Simulation summary

Formula	System	Method	Si–O(leaving group) Wiberg bond index	IAO-derived charge of the silicon center [e]	IAO-derived partial atomic charge on the O being displaced [e]	Bond order (Wiberg) of the new Si–F linkage
the first intermediate in the aqueous cleavage of the Si-O bond of Si(OH)3-OSiH3 (a cluster model of SiO2) by HF	6 further explicit waters, etchant at 1 mol/L, associative path; at this point: adduct	ωB97M-V/SMD//B3LYP-D4	0.53	1.91	-1.02	0.48